Simulation summary

r2SCAN+rVV10 run on Rb2B4O7 in No. 43 finished: formation enthalpy = -2.5 eV/atom
r2SCAN run on Sr-Ac-Tl compound SrAcTl2 in No. 225 finished: formation enthalpy = -0.5 eV/atom
r2SCAN+rVV10 run on rubidium zinc telluride (Rb2ZnTe3) in No. 12 finished: formation enthalpy = -0.8 eV/atom
r2SCAN+rVV10 run on platinum lead telluride (Pt3Pb2Te2) in No. 59 finished: formation enthalpy = -0.3 eV/atom
r2SCAN run on barium magnesium selenide (BaMg2Se3) in No. 36 finished: formation enthalpy = -1.7 eV/atom
r2SCAN+rVV10 run on ScIBr in No. 2 finished: formation enthalpy = -1.5 eV/atom
r2SCAN run on francium barium rhodium hydride (FrBaRhH6) in No. 216 finished: formation enthalpy = -0.5 eV/atom
r2SCAN+rVV10 run on 2M-WS2 in C2/m finished: formation enthalpy = -0.7 eV/atom [experiment: WS2 (C7, P63/mmc): formation enthalpy -259.4 kJ/mol (298.15 K)]
r2SCAN run on GeAs2Te2 in No. 11 finished: formation enthalpy = 0.0 eV/atom
r2SCAN run on LiB3O5 in No. 122 finished: formation enthalpy = -2.6 eV/atom [experiment: Li2B6O10 (Pna21): formation enthalpy -1113.7 kcal/mol (polycrystal, 298 K, solution calorimetry)]
r2SCAN+rVV10 run on In3TlI2Br2 in No. 11 finished: formation enthalpy = -0.7 eV/atom
r2SCAN run on Mn-Be compound Mn2Be in No. 140 finished: formation enthalpy = -0.1 eV/atom